Measurements on AlPO4 (berlinite, P3121) find a shear modulus of 33 GPa (298 K, isotropic average, constant electric field). We ran DFT (r2SCAN) on aluminium orthophosphate (AlPO₄) (space group No. 227) and found that its shear elastic modulus is 90 GPa and its Young's modulus of elasticity is 240 GPa.